Simulation summary

## amorphous Ni50Zr50 with one Zr atom replaced by V, average over sites
r²SCAN results
remark: this method missed its lab check; a learned potential made the glass; only 1 site gave a value; sites were chosen for an easy hop of the host's atom
Q − Q_self for the vacancy hop, with Zr as the self-diffusing atom (barrier difference less binding): 0.57 eV

## elementary step CH3OH(ad) → CH3O(ad) + H(ad) on acac-modified Rh(111) (ligand density 1.3 nm⁻²), 1.57 nm² cell, acac: acetylacetonate
harmonic transition-state theory on rev-vdW-DF2 results
remark: this method missed its lab check on clean surfaces' barriers; any barrier to entering the layer is left out
log10(sr) at 300 °C, with sr the reactive sticking coefficient without blocking by the layer: -3.1

## clean W(110) surface, Cl atom (in Cl3W; bonded to W, and to 2 W of the surface) of the adsorbed product of the step WCl4* → WCl3* + Cl* (earlier: WCl5 dissociates at its bond to Cl), surface coverage 0.88 nm⁻²
PBEsol ΔSCF on r2SCAN+rVV10 geometries results
remark: not checked against measurements; the product may have lower forms
BE(Cl 2p3/2) + Φ(adsorbate-free surface) − BE(Cl 2p3/2, Cl bonded to H in HCl gas): -2.91 eV

## S/AlN(10-10) (single adatom, bare surface)
rev-vdW-DF2 results
remark: not checked against measurements
E_ads (vs. isolated atom, negative = bound): -3.637 eV

## bimolecular gas-phase O-transfer step from RuH2(PF3)3 + N2O to RuH2(O)(PF3)3 + N2
ωB97X-D3(BJ) results
Hirshfeld partial charge on the Ru atom of the first reactant: 0.06 e
length of the nitrogen–oxygen bond that reacts in the second reactant: 1.18 Å
Mayer bond order (MBO) of the reactive N–O bond in the second reactant: 1.74
Hirshfeld partial charge on N at the reaction site of the second reactant: 0.22 e

## the gas-phase dissociation RhCp(CO)(NCMe) → RhCp(NCMe) + CO, NCMe: acetonitrile
ωB97M-V//ωB97X-D3(BJ) results
remark: not checked against measurements
D_0: 1.63 eV

## intermediate of the gas-phase protolysis Pt(CH3)2CpI + HI → Pt(CH3)CpI2 + CH4, on the singlet surface, old Pt-C bond retained and new H-C bond formed, other reacting bonds absent
ωB97X-D3(BJ) results
ΔS with respect to the free reactants at 298 K and 1 bar: -133.0 J/(mol K)
length of the additional Pt-H bond between the two reactants: 1.89 Å
MBO of the extra Pt–H bond between the two reactants: 0.21
Hirshfeld charge of the first reactant fragment: 0.64 e

## amorphous In-Ga-O with In:Ga = 3:1, In atom (bonded to 6 O at 2.07 to 2.35 Å), undefected host, quenched structure no. 5
LAK on r2SCAN geometries results
remark: such values missed their lab check, which had only other elements; a learned potential made the glass
¹¹⁵In NMR quadrupolar coupling parameter C_Q: -205 MHz

## reaction Ru(acac)3(g) + 2 AlH(CH3)2(g) → RuAl(s) + AlH2(acac)(g) + 2 CHCCCH(g) + 4 CO(g) + 7 H2(g) + 2 CH4(g), acac: acetylacetonate
RPBE//rev-vdW-DF2 results
remark: this method missed its lab check, putting depositions too far uphill
electronic energy change of the reaction, ΔE: 9.21 eV
reaction free energy at 200 °C with each gas at 1 bar: -0.97 eV
reaction free energy at 300 °C with each gas at 1 bar: -2.71 eV
reaction free energy at 400 °C with each gas at 1 bar: -4.46 eV

## diniobium nitride (#162), interstitial tantalum (Ta_i) diffusion
RPBE on r2SCAN geometries results
remark: not checked against measurements; a lower, disordered structure isn't counted
energy of the true interstitial relative to the lowest-energy configuration, in which it occupies a host site: 0.35 eV

## beta-gallium oxide, As_i, direction-averaged, q = +5, n_def = 1e20 cm⁻³, carrier-phonon scattering not included
HSE06 (partly with r2SCAN force constants) + T-matrix and Boltzmann transport results
remark: the same calculation in r2SCAN missed its lab check on dopants that give free carriers; the defect's scattering is probably a little low
lattice thermal conductivity κL at 300 K with the defect modeled as a massless force-constant perturbation: 10.2 W m⁻¹ K⁻¹

## [Ba(NH3)(OH)(H2O)6]⁺ in aqueous solution, distorted dodecahedral, singlet
ωB97M-V/SMD//B3LYP-D4 with no outer waters results
WBI(Ba–NH3): 0.05
Ba–OH Wiberg bond index: 0.06
maximum barium–water bond order (Wiberg): 0.04

## Y2O3 in the amorphous state, one H2 molecule
rev-vdW-DF2 on r2SCAN+rVV10 geometries results
remark: not checked against measurements; a learned potential made the glass; for the intact gas, which may also react with the glass; in some cells counted from a lower form of the glass, or a lower path may be missing
median of ETS − E_gas for permeation over 5 cells (TS: highest point of the easiest path through the glass, gas: free-gas reference state): 1.59 eV
migration barrier from the lowest-energy site to the highest saddle point on the most favorable path through the glass, median across 5 simulation cells: 1.45 eV

## bare Ir(111) surface, ordered monolayer of the carboxylic acid C12H24O3 (R-COOH → RCOO* + ½ H2, R = 11-hydroxyundecyl), 4.49 molecules/nm², 2 per cell
rev-vdW-DF2 results
remark: this kind of calculation missed its lab check; such changes were mostly too negative
change in work function after coating (Δφ): -2.32 eV

## polar orthorhombic HfO2 (space group 29) with a cation-site Sn fraction of 6.25%, +2% biaxially strained (001) film, disorder represented by a single Hf30Sn2O64 SQS, concerted polarization flip, polar and spacer layers exchanging roles
r2SCAN+rVV10 results
transition-state cell volume normalised by the number of cation sites: 34.31 Å³
computed electronic band gap (at the transition state): 4.64 eV

## an α-In2Se3-type monolayer of AlInSe2Te (Se-Al-Te-In-Se from the bottom), relaxed from a polar start, fourfold metal below and sixfold above
r2SCAN+rVV10 results
remark: not checked against measurements; another form is lower than the polar one
computed electronic band gap: 0.35 eV

## O vacancy with 2 N in place of 2 O beside it near the interface of amorphous Al2O3 on β-Ga2O3(-201), at a depth of 1.1 Å in amorphous Al2O3 from interface 1
HSE06 results
remark: one site in one model; involves a charge at which two N have bonded as N2 or its anion; the defect moves or rebonds away from this site; includes a wider rearrangement of the stack; this method missed its lab check
thermodynamic transition level ε(+2/0) relative to the β-Ga2O3 VBM: 3.28 eV

## third intermediate in the aqueous cleavage of the Ge-O bond of Ge(OH)3-OGe(OH)3 (a cluster model of GeO2) by acid hydrolysis with H3O⁺, 6 further explicit waters, etchant at 1 mol/L, associative path; at this point: adduct
B3LYP-D4/C-PCM results
distance between the central Ge and the leaving O: 2.147 Å

## aluminum (#225), interstitial nitrogen paired with off-centre substitutional sulfur on the aluminum site, 108-site supercell, pair separation 3.49 Å, 1 common host neighbor, N coordinated by 4 Al and S by 3 Al
RPBE on rescaled r2SCAN geometries results
remark: not checked against measurements; may include binding to the vacancy beside S
binding energy Eb (positive values indicate an attractive interaction): 0.139 eV

## alpha-alumina, Fe_i, total magnetic moment 1 μB for q = -1 and 2 μB for q = -2
HISS results
remark: one charge is never the lowest (negative U); the spin is unsure; a lower electronic state was found; such values missed their lab check
vertical photoionization energy for electron emission from charge state -2: 3.30 eV
vertical emission energy for recombination of a valence band hole with the defect in charge state -2: 6.15 eV

## GaSb (F-43m) with Se on 1.56% of the Sb sites (2.7×10²⁰ cm⁻³), periodic array of neutral dopants, at the undoped r2SCAN+rVV10 lattice, no spin-orbit coupling
TASK on r2SCAN geometries results
remark: not checked against measurements
rigid-band EF − E_CBM of the pure host at equal electron concentration: 0.431 eV
Fermi-level DOS of the undoped crystal in the rigid-band approximation (RBA) at the same electron density n: 2e+21 per eV per cm³

## 4H-silicon carbide, Mg_Si-P_C associate, 4H polytype, charge +2, spin 3/2, on the quasi-cubic site of C and the quasi-cubic site of Si, about C3v symmetry, nucleus: P with 3 Si at 2.17 Å and 1 Mg at 2.39 Å, part of the defect, 3.18 Å from the atom with the most spin
DD-PBE0 on HSE06 geometries results
remark: the isotropic part lacks core polarization
isotropic component of the phosphorus-31 hyperfine tensor: 123 MHz
dipolar ³¹P hyperfine coupling T (A∥ = A_iso + 2T): 25.6 MHz

## dinickel silicide (#62), vacancy-assisted zirconium migration, Ni-site species + V_Ni pair, cell setting b < a < c, chemical-potential range cut off by elemental precipitation or spontaneous vacancies, stability against other compounds not imposed
RPBE on r2SCAN geometries results
remark: the same calculation in r2SCAN missed its lab check; an upper bound; diffusion in real samples may be far faster
activation energy of diffusion with equilibrium vacancies, Ni-rich: 2.39 eV
activation energy of diffusion with equilibrium vacancies, Si-rich: 1.62 eV

## reaction Co(acac)2(g) + 2 SiH3CH3(g) → CoSi2(s) + 2 CH3CCH(g) + C2H4(g) + 2 HCHO(g) + 2 CO(g) + 5 H2(g), acac: acetylacetonate
ωB97M(2) with measured sublimation enthalpies and rev-vdW-DF2's formation energy of the solid results
remark: the same calculation in ωB97M-V missed its lab check
298 K reaction enthalpy: 7.37 eV

## MoO2Br2(ads) on Si-terminated t-MoSi2(112) (H precoverage = 7.3 nm⁻²), slab cell with a surface area of 1.24 nm²
rev-vdW-DF2 results
remark: the surface itself rearranges; the layer rearranges into a higher form than its reference, and a lower one may exist
minimum bond length from adsorbed-species molybdenum to surface silicon: 2.49 Å
shortest Mo-Mo bond length at the adsorbate/surface interface: 3.17 Å
minimum bond length from adsorbed-species bromine to surface silicon: 2.38 Å
minimum bond length from adsorbed-species oxygen to surface silicon: 1.74 Å
minimum bond length from adsorbed-species oxygen to surface molybdenum: 2.16 Å
longest Mo–Br bond in the adsorbed species: 2.77 Å

## MgO (Fm-3m), C on O's site, net spin 3 μB at charge +1 and 2 μB at charge 0
r²SCAN results
configuration-coordinate difference ΔQ between the q = +1 and q = 0 equilibrium geometries: 1.35 amu^½ Å
max. atomic displacement, +1/0: 0.08 Å

## amorphous In-Ga-O with In:Ga = 1:1, Ga atom (bonded to 4 O; 2.35 Å from the defect) at interstitial H (charge -1; as a hydroxyl; nearest metals Ga at 2.3 Å, Ga at 2.6 Å, In at 2.6 Å, Ga at 2.7 Å and In at 2.7 Å)
HSE06 on r2SCAN geometries results
remark: such values missed their lab check; a learned potential made the glass; metals trap two of the electrons, and in HSE06 such forms are almost never as stable as charge +1; includes a lasting rearrangement of the glass
⁷¹Ga quadrupole coupling constant (C_Q): -9.7 MHz

## Ga_Hf defect near the interface between amorphous HfO2 and the amorphous In3GaZn2O8 beneath it, 5.8 Å deep in the a-HfO2 layer measured from interface 2, bonded to 6 O
HSE06 results
remark: one site in one model
net spin moment, q = 0: 1 μ_B
shortest interatomic distance from the Ga atom to a bonded neighbour, O, charge state 0: 1.867 Å
IAO partial charge on Ga (charge state 0): 1.05 e
peak single-atom spin from Hirshfeld population analysis, on O, in the 0 charge state: 0.79 μ_B

## amorphous In-Ga oxide (In:Ga = 2:1), In atom (bonded to 6 O; 3.81 Å from the defect) at interstitial H (charge -1; as H on metal; nearest metals In at 1.8 Å, In at 2.0 Å, Ga at 2.4 Å, Ga at 3.3 Å and Ga at 3.6 Å)
r²SCAN results
remark: not checked against measurements; a learned potential made the glass; usually not the lowest form at this charge; without the cell's charged background, about 0.2 eV higher per unit of positive charge; with the core hole its sign may differ
In 1s BE shift (initial state only) vs. mean In BE of the defect-free film: -0.36 eV
initial-state In 1s core-level binding energy shift relative to the same atom in the defect-free structure: -0.40 eV

## α-cristobalite SiO2(101) with 4.9 single silanols per nm², etch step (*O)2TiF2 + HF(g) + H2O(g) → (*O)TiF3 + *OH + H2O(g) (HF breaking the Ti-O back bond, with H2O as the proton's relay; once the site has reacted with 1 HF; Ti in place of the reacting Si atom; the site also has a dative bond to *OH), 1.63 nm² cell
r2SCAN+rVV10 results
remark: not checked against measurements; the path runs on past a lower adduct
ΔE_rxn with reactants and products at infinite separation: -0.49 eV
adsorbed product complex energy with respect to the isolated reactants: -0.98 eV
energy required to desorb the volatile reaction product: 0.49 eV

## a free-standing (100) film of 6 cation layers cut from polar orthorhombic (Pca21) HfO2, polar axis c, 1×2 cell, bare, doped with 1 Nb for Hf and 1 N for O per 51 Å² cell, dopants in the middle layers
r2SCAN on r2SCAN+rVV10 geometries results
remark: not checked against measurements; the doped film is only metastable
Nb doping energy relative to monoclinic NbON as reactant and monoclinic HfO2 as product: 0.511 eV per Nb
absolute change in vacuum-level offset upon doping: 0.12 eV

## single Bi adatom at an A step (with a square microfacet) of Os(0001)
GGA-PBEsol results
adatom energy at the step bottom relative to the terrace: -1.196 eV